Q: What does r2SCAN+rVV10 give for C₁₄H₂₈N₄O₁₈S₂V₂ (P1̄)?
A: The number of electrons in occupied 2p states per N atom is 3.3, the N 2p-band center vs. VBM (occupied states) is -7.84 eV, the number of electrons in occupied 1s states per H atom is 0.6, the H 1s-band center vs. VBM (occupied states) is -6.44 eV, the number of electrons in occupied 3d states per V atom is 3.1 and the V 3d-band center vs. VBM (occupied states) is -3.09 eV.

Q: What does r2SCAN give for Ca₂ScPt₄Ga₃ (P4̄m2)?
A: The number of electrons in occupied 3d states per Sc atom is 1.8, the barycentre of the filled part of the Sc 3d band referenced to the Fermi energy is -2.75 eV, the number of electrons in occupied 5d states per Pt atom is 9.1, the barycentre of the filled part of the Pt 5d band referenced to the Fermi energy is -3.74 eV, the number of electrons in occupied 4s states per Ga atom is 1.4 and the barycentre of the filled part of the Ga 4s band referenced to the Fermi energy is -6.92 eV.

Task: estimate the r2SCAN result for BaHg2F8 (I422).
Answer: number of electrons in occupied 5p states per Ba atom 6.0, Ba 5p-band center vs. VBM (occupied states) -9.36 eV, number of electrons in occupied 5d states per Hg atom 9.5, Hg 5d-band center vs. VBM (occupied states) -5.15 eV, number of electrons in occupied 2p states per F atom 5.6 and F 2p-band center vs. VBM (occupied states) -2.26 eV

Q: What does r2SCAN give for TaNb₅W₆ (Immm)?
A: The number of electrons in occupied 5d states per Ta atom is 4.0, the barycentre of the filled part of the Ta 5d band referenced to the Fermi energy is -2.12 eV, the number of electrons in occupied 4d states per Nb atom is 4.3, the barycentre of the filled part of the Nb 4d band referenced to the Fermi energy is -2.12 eV, the number of electrons in occupied 5d states per W atom is 4.9 and the barycentre of the filled part of the W 5d band referenced to the Fermi energy is -1.99 eV.

Task: estimate the r2SCAN result for RbK2CmV2O8 (P-3m1).
Answer: number of electrons in occupied 4p states per Rb atom 6.0, Rb 4p-band center vs. VBM (occupied states) -9.42 eV, number of electrons in occupied 3p states per K atom 6.0, K 3p-band center vs. VBM (occupied states) -12.46 eV, per-atom curium 6d orbital population (occupied states) 1.2 and centroid of the occupied Cm 6d PDOS (VBM set to zero) -3.32 eV

Q: What does r2SCAN+rVV10 give for C13H16O4S2 (P21)?
A: The number of electrons in occupied 2p states per C atom is 3.0, the C 2p-band center vs. VBM (occupied states) is -3.89 eV, the number of electrons in occupied 1s states per H atom is 0.7, the H 1s-band center vs. VBM (occupied states) is -4.74 eV, the number of electrons in occupied 2p states per O atom is 4.8 and the O 2p-band center vs. VBM (occupied states) is -2.48 eV.

Q: What does r2SCAN+rVV10 give for CsCuHgCl₄ (P2₁/m)?
A: The number of electrons in occupied 5p states per Cs atom is 6.0, the Cs 5p-band center vs. VBM (occupied states) is -7.10 eV, the number of electrons in occupied 3d states per Cu atom is 9.6, the Cu 3d-band center vs. VBM (occupied states) is -1.15 eV, the number of electrons in occupied 5d states per Hg atom is 10 and the Hg 5d-band center vs. VBM (occupied states) is -6.15 eV.

Task: estimate the r2SCAN+rVV10 result for C₁₃H₁₃N₅O (P1̄).
Answer: number of electrons in occupied 2p states per C atom 2.7, C 2p-band center vs. VBM (occupied states) -5.36 eV, number of electrons in occupied 1s states per H atom 0.7, H 1s-band center vs. VBM (occupied states) -6.13 eV, number of electrons in occupied 2p states per O atom 4.1 and O 2p-band center vs. VBM (occupied states) -4.58 eV

Task: estimate the r2SCAN result for Y₄Ge₃S₁₂ (R3c).
Answer: number of electrons in occupied 4d states per Y atom 1.7, number of electrons in occupied 4s states per Ge atom 1.2, Ge 4s-band center vs. VBM (occupied states) -10.01 eV, number of electrons in occupied 4p states per Ge atom 2.2, number of electrons in occupied 3p states per S atom 4.7 and S 3p-band center vs. VBM (occupied states) -2.33 eV

Q: What does r2SCAN give for ScPt2Zn3 (P6/mmm)?
A: The number of electrons in occupied 3d states per Sc atom is 1.9, the barycentre of the filled part of the Sc 3d band referenced to the Fermi energy is -2.04 eV, the number of electrons in occupied 5d states per Pt atom is 9.2, the barycentre of the filled part of the Pt 5d band referenced to the Fermi energy is -3.50 eV, the number of electrons in occupied 3d states per Zn atom is 10 and the barycentre of the filled part of the Zn 3d band referenced to the Fermi energy is -7.60 eV.

Q: What does r2SCAN give for Li2In2GeS6 (Cc)?
A: The number of electrons in occupied 5s states per In atom is 0.9, the In 5s-band center vs. VBM (occupied states) is -5.68 eV, the number of electrons in occupied 5p states per In atom is 1.5, the number of electrons in occupied 4s states per Ge atom is 1.2, the Ge 4s-band center vs. VBM (occupied states) is -9.58 eV and the number of electrons in occupied 4p states per Ge atom is 2.2.

Task: estimate the r2SCAN result for La₂PtAg (P2₁/m).
Answer: number of electrons in occupied 5d states per La atom 2.2, barycentre of the filled part of the La 5d band referenced to the Fermi energy -2.18 eV, number of electrons in occupied 4f states per La atom 0.2, barycentre of the filled part of the La 4f band referenced to the Fermi energy -2.24 eV, number of electrons in occupied 5d states per Pt atom 8.9 and barycentre of the filled part of the Pt 5d band referenced to the Fermi energy -3.54 eV